DFT-r2SCAN run on MoTi₅N₆ [C2/m, no. 12] finished: formation enthalpy = -1.69 eV atom⁻¹
DFT-r2SCAN run on AuBiO₂ [Cmcm, no. 63] finished: formation enthalpy = -0.75 eV atom⁻¹
DFT-r2SCAN run on CaNi2Cu3 [P6/mmm] finished: formation enthalpy = -0.08 eV atom⁻¹
r²SCAN+rVV10 run on Ag4TeSe5 [I4/m] finished: formation enthalpy = -0.09 eV atom⁻¹
r²SCAN+rVV10 run on SnSr₂ [Pnma, no. 62] finished: formation enthalpy = -0.77 eV atom⁻¹
DFT-r2SCAN run on NiCaSb₂ [P4/nmm, no. 129] finished: formation enthalpy = -0.61 eV atom⁻¹
DFT-r2SCAN run on Zn₂Pt₃Sm [P6/mmm, no. 191] finished: formation enthalpy = -0.90 eV atom⁻¹
DFT-r2SCAN run on Al₃NiY₃Ge₂ [P6̄2m, no. 189] finished: formation enthalpy = -0.81 eV atom⁻¹
DFT-r2SCAN run on Ir₂V [P4/mmm, no. 123] finished: formation enthalpy = -0.53 eV atom⁻¹
HSEsol run on BiPb₁₅Te₁₆ [Im3̄m, no. 229] finished: formation enthalpy = -0.41 eV atom⁻¹
HSE06+D3 run on ZnAg₂P₂S₆ [C2/c, no. 15] finished: formation enthalpy = -0.39 eV atom⁻¹
DFT-r2SCAN run on BaAg2Au3 [Cmcm] finished: formation enthalpy = -0.41 eV atom⁻¹
DFT-r2SCAN run on Sr₂LiGe₂ [C2/m, no. 12] finished: formation enthalpy = -0.61 eV atom⁻¹
r²SCAN+rVV10 run on cubic spinel Ga₂ZnO₄ finished: formation enthalpy = -2.07 eV atom⁻¹
r²SCAN+rVV10 run on ordered HgTe₀.₅S₀.₅ [Cm, no. 8] finished: formation enthalpy = -0.16 eV atom⁻¹
r²SCAN+rVV10 run on Pd₁₅TiLa₁₆Sb₃₂ [I4̄2m, no. 121] finished: formation enthalpy = -0.99 eV atom⁻¹
r²SCAN+rVV10 run on stannite CdCu₂GeSe₄ finished: formation enthalpy = -0.40 eV atom⁻¹
DFT-r2SCAN run on Bi3ScO6 [R-3] finished: formation enthalpy = -1.82 eV atom⁻¹
DFT-r2SCAN run on LaPd [Cmcm] finished: formation enthalpy = -0.85 eV atom⁻¹ [experiment: formation enthalpy -150 kJ/mol, or -0.79 eV/atom (298 K, high temperature calorimetry)]
DFT-r2SCAN run on Ca2Ir3Al9 [Cmcm] finished: formation enthalpy = -0.81 eV atom⁻¹
r²SCAN+U run on CrY₂SbO₇ [Imma, no. 74] finished: formation enthalpy = -2.97 eV atom⁻¹
DFT-r2SCAN run on Ca2TiRuO6 [P21/c] finished: formation enthalpy = -2.76 eV atom⁻¹
r²SCANh run on Be8Cd8Sn16BiP31 [P1] finished: formation enthalpy = -0.20 eV atom⁻¹
DFT-HSE06 run on Sr₂BaO₃ [P3̄m1, no. 164] finished: formation enthalpy = -2.67 eV atom⁻¹